- Ba₂Pb₆Se₅S₃ [I4/mmm, #139]: SevenNet-0 (machine-learned potential) (remark: doubtful: the cell and its end members may not have kept one structure) energy of mixing from BaPb3S4 and BaPb3Se4 in the P4/mmm structure 10.13 meV/atom